crystal	symmetry	system	theory	remark	result
NbW2Si6	C222, orthorhombic	+3% uniaxial strain along [100]	r2SCAN	-	cell volume per atom 14.0 Å³ per atom
SnZrO3	Pm-3m, cubic	-	HSE06	-	calculated bandgap energy 2.68 eV
ZnSnO2	P4mm, tetragonal	-	SevenNet-l3i5+D3(BJ) (machine-learned potential)	doubtful: the cell is unstable against strain in DFT	C11 98.25 GPa; C12 75.38 GPa; C13 7.91 GPa; C33 16.00 GPa; C44 -4.05 GPa
MgZn2O3	C2/m, monoclinic	+1.5% biaxial strain in the (001) plane	rigid-ion Morse (force field)	-	strain energy 4.717 meV atom⁻¹; average in-plane stress (σxx + σyy)/2 (tensile > 0) 5.322 GPa